Computed values

Crystal & System & Functional & Remark & Result \\
\hline
amorphous In-Ga-Zn oxide (In:Ga:Zn = 2:3:1) & O vacancy holding one H (charge +1) & r2SCAN & not checked against measurements; a learned potential made the glass; without the cell's charged background, about 0.2 eV higher per unit of positive charge; with the core hole its sign may differ; some sites include a lasting rearrangement of the glass & initial-state O 1s BE shift (avg. over O within 4 Å of the defect vs. same atoms without it, avg. of 24 sites) 0.09 eV; initial-state O 1s core-level shift (CLS) in binding energy, averaged over O within a 4 Å radius of the defect versus the same atoms in the pristine host, lowest among 24 defect sites -0.11 eV; O 1s core-level shift ΔEB in the initial-state approximation, averaged over all O within 4 Å of the defect and referenced to those atoms without the defect (highest value among 24 sites) 0.39 eV \\
amorphous ternary oxide containing gallium and zinc in a mole ratio of 1 to 2 & O atom (bonded to 4 Zn; 3.66 Å from the defect) at an O vacancy holding one H (charge +1; as H on metal; the missing O was bonded to 1 Ga and 3 Zn; nearest metals Ga at 1.7 Å, Zn at 2.2 Å, Zn at 2.3 Å, Zn at 2.6 Å and Zn at 3.4 Å) & r2SCAN & not checked against measurements; a learned potential made the glass; without the cell's charged background, about 0.2 eV higher per unit of positive charge; with the core hole its sign may differ & initial-state oxygen 1s core-electron binding energy minus its mean value in the film without defects 0.21 eV; initial-state ΔBE(O 1s) vs. the same atom without the defect 0.30 eV \\
amorphous 3:2:1 indium-gallium-zinc oxide & O atom (neighbours Ga at 1.83 Å (which has 4 O), Zn at 2.07 Å (5 O), In at 2.20 Å (6 O), Ga at 2.32 Å (5 O); 2.97 Å from the defect) at interstitial H (charge -1; as H on metal; nearest metals Ga at 1.6 Å, Ga at 2.9 Å, In at 3.0 Å, Zn at 3.5 Å and Ga at 3.5 Å) & r2SCAN & not checked against measurements; a learned potential made the glass; usually not the lowest form at this charge; without the cell's charged background, about 0.2 eV higher per unit of positive charge; with the core hole its sign may differ & initial-state oxygen 1s core-electron binding energy minus its mean value in the film without defects -0.13 eV; initial-state ΔBE(O 1s) vs. the same atom without the defect -0.44 eV \\
amorphous Ga-Zn oxide (Ga:Zn = 1:5) & O atom (bonded to 1 Ga and 3 Zn; to 1 Ga and 2 Zn without the defect; 3.00 Å from the defect) at an O vacancy holding one H (charge +1; as H on metal; the missing O was bonded to 4 Zn; nearest metals Zn at 1.8 Å, Zn at 1.9 Å, Zn at 2.6 Å, Zn at 2.7 Å and Zn at 3.1 Å) & r2SCAN & not checked against measurements; a learned potential made the glass; without the cell's charged background, about 0.2 eV higher per unit of positive charge; with the core hole its sign may differ & initial-state oxygen 1s core-electron binding energy minus its mean value in the film without defects 0.31 eV; initial-state ΔBE(O 1s) vs. the same atom without the defect 0.51 eV \\
amorphous InGaZnO4 cooled from the melt at 270 K/ps & O atom (bonded to 1 In and 3 Zn; 3.78 Å from the defect) at two interstitial H from a split H2 (charge 0; as one H on metal and a hydroxyl; the metals nearest to either H are Zn at 1.7 Å, In at 2.1 Å, Zn at 2.5 Å, Zn at 2.5 Å and In at 2.7 Å) & r2SCAN & not checked against measurements; a learned potential made the glass; with the core hole its sign may differ & initial-state oxygen 1s core-electron binding energy minus its mean value in the film without defects 0.19 eV; initial-state ΔBE(O 1s) vs. the same atom without the defect 0.26 eV \\
amorphous ternary oxide containing gallium and zinc in a mole ratio of 2 to 1 & O atom (bonded to 2 Ga and 1 Zn; 2.76 Å from the defect) (the lower in shift of 2 such) at an O vacancy with one H 3.6 Å away (charge -1; as H on metal; the missing O was bonded to 2 Ga and 1 Zn; the metals nearest to the vacant site are Ga at 1.5 Å, Ga at 1.6 Å, Zn at 2.1 Å, Ga at 3.2 Å and Ga at 3.2 Å) & r2SCAN & not checked against measurements; a learned potential made the glass; metals trap two of the electrons; includes a lasting rearrangement of the glass; without the cell's charged background, about 0.2 eV higher per unit of positive charge; with the core hole its sign may differ & initial-state oxygen 1s core-electron binding energy minus its mean value in the film without defects -0.09 eV; initial-state ΔBE(O 1s) vs. the same atom without the defect -0.35 eV \\
amorphous 2:1:3 indium-gallium-zinc oxide & O atom (bonded to 2 In and 2 Zn; 3.78 Å from the defect) at an O vacancy holding one H (charge +1; as H on metal; the missing O was bonded to 2 In and 2 Zn; nearest metals Zn at 1.8 Å, In at 2.0 Å, In at 2.5 Å, Zn at 2.7 Å and In at 3.5 Å) & r2SCAN & not checked against measurements; a learned potential made the glass; without the cell's charged background, about 0.2 eV higher per unit of positive charge; with the core hole its sign may differ & initial-state oxygen 1s core-electron binding energy minus its mean value in the film without defects 0.93 eV; initial-state ΔBE(O 1s) vs. the same atom without the defect 0.09 eV \\
amorphous In-Ga-Zn oxide (In:Ga:Zn = 1:4:1) & O atom (bonded to 2 Ga and 1 Zn; 3.15 Å from the defect) at an O vacancy holding one H (charge +1; as H on metal; the missing O was bonded to 3 Ga; nearest metals Ga at 1.8 Å, Ga at 2.0 Å, Ga at 2.5 Å, Ga at 3.4 Å and In at 3.6 Å) & r2SCAN & not checked against measurements; a learned potential made the glass; without the cell's charged background, about 0.2 eV higher per unit of positive charge; with the core hole its sign may differ & initial-state oxygen 1s core-electron binding energy minus its mean value in the film without defects -0.33 eV; initial-state ΔBE(O 1s) vs. the same atom without the defect 0.18 eV \\
amorphous ternary oxide containing indium and gallium in a mole ratio of 3 to 1 & O atom (bonded to 3 In; 3.72 Å from the defect) at interstitial H (charge -1; as H on metal; nearest metals In at 1.9 Å, In at 2.0 Å, Ga at 2.7 Å, In at 3.2 Å and In at 3.2 Å) & r2SCAN & not checked against measurements; a learned potential made the glass; usually not the lowest form at this charge; includes a lasting rearrangement of the glass; without the cell's charged background, about 0.2 eV higher per unit of positive charge; with the core hole its sign may differ & initial-state oxygen 1s core-electron binding energy minus its mean value in the film without defects -0.44 eV; initial-state ΔBE(O 1s) vs. the same atom without the defect 0.00 eV \\
amorphous ternary oxide containing indium and gallium in a mole ratio of 1 to 1 & O atom (bonded to 1 In and 2 Ga; 2.66 Å from the defect) at an O vacancy holding one H (charge +1; as H on metal; the missing O was bonded to 2 In and 2 Ga; nearest metals Ga at 1.6 Å, In at 2.2 Å, In at 2.3 Å, Ga at 2.6 Å and Ga at 3.6 Å) & r2SCAN & not checked against measurements; a learned potential made the glass; without the cell's charged background, about 0.2 eV higher per unit of positive charge; with the core hole its sign may differ & initial-state oxygen 1s core-electron binding energy minus its mean value in the film without defects 0.02 eV; initial-state ΔBE(O 1s) vs. the same atom without the defect -0.09 eV \\
amorphous ternary oxide containing indium and gallium in a mole ratio of 1 to 2 & O atom (bonded to 1 In and 3 Ga; 3.88 Å from the defect) at an O vacancy (charge +2; the missing O was bonded to 2 In and 2 Ga; nearest metals In at 2.0 Å, Ga at 2.3 Å, Ga at 2.4 Å, In at 2.5 Å and In at 3.5 Å) & r2SCAN & not checked against measurements; a learned potential made the glass; without the cell's charged background, about 0.2 eV higher per unit of positive charge; with the core hole its sign may differ & initial-state oxygen 1s core-electron binding energy minus its mean value in the film without defects 0.41 eV; initial-state ΔBE(O 1s) vs. the same atom without the defect 0.20 eV \\